Calculated properties

[HSE06 ΔSCF on r²SCAN+rVV10 geometries] clean (001)-oriented monoclinic HfO₂ surface, O atom (in C5HF6O2; bonded to C, and to Hf of the surface) of reacted hexafluoroacetylacetone (enol) (split into C5HF6O2 (on Hf and O) and H (on O)), adsorbate coverage of 0.95 per nm² (remark: its lab check passed, but had no case like this; the surface is metastable, as it has a lower form; other products may be lower): O 1s BE (vs. E_vac of the adsorbate-free surface, one-point calibration to experiment) = 536.93 eV, O 1s CLS relative to the substrate component = 0.89 eV
[PBEsol ΔSCF on r²SCAN+rVV10 geometries] amorphous SiO2 with 4.1 OH per nm², surface O atom (bonded to Si, and to Si of the adsorbate; 0.4 Å below the adsorbate-free surface's top heavy atom) beside the adsorbed product of the step O-SiH2(NEt2)* → O-SiH2(NHEt)* + CH2=CH2 (earlier: SiH2(NEt2)2 binds at O-H and loses NEt2 as HNEt2), coverage 0.69 per nm² (remark: its lab check passed, but had no case like this; one small patch, and a learned potential made the glass; the surface is metastable, as it has a lower form; the product may have lower forms): O 1s BE (vs. E_vac of the adsorbate-free surface, one-point calibration to experiment) = 538.11 eV, O 1s CLS relative to the substrate component = -0.05 eV
[HSE06 ΔSCF on r²SCAN+rVV10 geometries] (0001)-oriented α-Al₂O₃ with its surface hydroxylated to 15.3 bridging OH per nm², surface O atom (bonded to 2 Al, and to B of the adsorbate; 0.1 Å below the adsorbate-free surface's top heavy atom; one of 3 alike) beside the adsorbed product of the step O-H* + (O)2BCl* → (O)3B* + HCl (earlier: BCl3 binds at O-H and loses Cl as HCl, then the grafted group loses Cl as HCl to another O-H), adsorbate coverage of 0.73 per nm² (remark: its lab check passed, but had no case like this; the product may have lower forms): O 1s BE (vs. E_vac of the adsorbate-free surface, one-point calibration to experiment) = 535.13 eV, O 1s CLS relative to the substrate component = 0.97 eV